## an N vacancy with added 2 H near the interface of Si3N4 on the polar faces of GaN, 1.4 Å into the amorphous Si3N4 from interface 2, the N face, (000-1), of GaN against Si3N4
hybrid DFT (HSE06) results
remark: one site in one model; the passivant doesn't stay bonded at the defect; not checked against measurements
binding energy (positive if bound) relative to 2 separate atoms of interstitial H 1.8 Å into the amorphous Si3N4 (Fermi level at the VBM of GaN): -2.19 eV
binding energy (positive if bound) relative to 2 separate atoms of interstitial H 1.8 Å into the amorphous Si3N4 (Fermi level at mid-gap of GaN): -2.19 eV